Computed values

r2SCAN+SOC run on tantalum niobium germanide (TaNbGe) (Fmmm, no. 69) finished: density of states within about 0.2 eV of the Fermi level = 0.561 states/eV per atom
PBEsol run on intermetallic ZrCuZn2 (F-43m, no. 216) finished: density of states within about 0.2 eV of the Fermi level = 0.344 states/eV per atom, mean Fermi velocity = 6.583 10⁵ m/s, shear modulus (Hill average) = 42.83 GPa, Young's modulus (Hill average) = 115.5 GPa, elastic constant C11 = 161.3 GPa, elastic constant C12 = 109.4 GPa
AM05 run on intermetallic Mo3Ir (Pm-3n, no. 223) finished: density of states within about 0.2 eV of the Fermi level = 1.094 states/eV per atom
PBEsol+SOC run on L10 TaIr finished: density of states within about 0.2 eV of the Fermi level = 0.760 states/eV per atom, mean Fermi velocity = 6.100 10⁵ m/s
HSE06 run on intermetallic IrIn6 (P4/mmm, no. 123), -3% biaxial strain in the (001) plane finished: density of states within about 0.2 eV of the Fermi level = 0.419 states/eV per atom, mean in-plane stress, positive in tension = -3.259 GPa
N12 run on intermetallic LuTiSn (P4/nmm, no. 129) finished: density of states within about 0.2 eV of the Fermi level = 1.008 states/eV per atom
MVS run on ruthenium nickel silicide (RuNi2Si3) (P4/mmm, no. 123) finished: density of states within about 0.2 eV of the Fermi level = 0.273 states/eV per atom
PBEsol run on SrCuO2 (Cmcm) finished: density of states within about 0.2 eV of the Fermi level = 0.170 states/eV per atom
LDA run on La2AsS (P4/mmm) finished: density of states within about 0.2 eV of the Fermi level = 0.374 states/eV per atom, mean Fermi velocity = 6.662 10⁵ m/s
HSE06 run on φ-AgIn2 (I4/mcm, no. 140) finished: density of states within about 0.2 eV of the Fermi level = 0.326 states/eV per atom
mBEEF run on intermetallic CaLaAuGa (F-43m, no. 216) finished: density of states within about 0.2 eV of the Fermi level = 0.599 states/eV per atom, mean Fermi velocity = 5.138 10⁵ m/s
r2SCAN run on titanium niobium silicide (Ti2NbSi2) (P4/mbm, no. 127), -3% uniaxial strain along [110] finished: density of states within about 0.2 eV of the Fermi level = 0.445 states/eV per atom, energy relative to the unstrained cell = 12.85 meV/atom, uniaxial stress, positive in tension = -8.897 GPa
LDA run on YAsTe (P4/nmm, no. 129), at 3 GPa finished: density of states within about 0.2 eV of the Fermi level = 0.344 states/eV per atom
vdW-DF-cx run on intermetallic Zr2NbIn (P4/mmm, no. 123) finished: density of states within about 0.2 eV of the Fermi level = 0.995 states/eV per atom, mean Fermi velocity = 3.474 10⁵ m/s
TM run on hafnium oxide (Hf4O) (Pm-3m, no. 221) finished: density of states within about 0.2 eV of the Fermi level = 0.689 states/eV per atom
r2SCAN run on RuPd (P4/nmm) finished: density of states within about 0.2 eV of the Fermi level = 0.998 states/eV per atom, mean Fermi velocity = 4.762 10⁵ m/s, Drude plasma energy (mean over directions) = 7.263 eV, Drude plasma energy (in the basal plane) = 8.087 eV, Drude plasma energy (along c) = 5.242 eV, resistivity times mean free path, ρλ (mean over directions) = 5.255 10⁻¹⁶ Ω m²